1. KNbO₆Te (space group Ima2): r2SCAN meta-GGA net magnetic moment μ 0.0 μ_B/atom
2. BeO (space group P4₂/mnm): r2SCAN meta-GGA ΔEf -3.0 eV atom⁻¹ [experiment: BeO (P63mc): formation enthalpy -611 kJ/mol (from combustion enthalpy of the element)]
3. As₄ErSbSc₄ (space group I4/m), face: (0 0 1): r2SCAN meta-GGA area fraction of {001} facets in the Wulff shape 37 %
4. Ca4(CN2)N2 (space group Pnma): HSE06 hybrid DFT computed direct gap Eg^dir 2.65 eV, D_calc 2.70 g cm⁻³, energy relative to competing phases 42 meV per atom
5. In₃Pd₂ (space group P3̄m1), Hᵢ defect: r2SCAN meta-GGA Eb of one added H atom -0.72 eV, relaxation volume of one H interstitial 4.2 Å³, difference in total cell magnetic moment (with minus without one interstitial H atom) 0.00 μ_B
6. Co₂MnN₃(010) surface (space group Imm2): RPBE ΔE_H (RPBE) -0.24 eV, OH adsorption energy using the revised PBE functional of Hammer, Hansen and Nørskov 0.61 eV, difference in adsorption energy (H minus OH) calculated with the RPBE functional -0.84 eV
7. AsB₂F₁₄Y (space group P2₁/m): r2SCAN meta-GGA weighted surface energy γ̄ (Wulff shape) 0.19 J/m², surface area fraction of the dominant form on the equilibrium crystal shape 43 %, Wulff shape flatness 1.63, elongation ratio of the Wulff shape 1.8, sphericity of the equilibrium crystal shape 0.80, nanoparticle formation energy (size 5 nm) -3.092 eV atom⁻¹
8. Nd8Y4Mg4O20BrCl3 (space group P1): r2SCAN+rVV10 (remark: 4f moments left out) net magnetic moment μ 0.0 μ_B/atom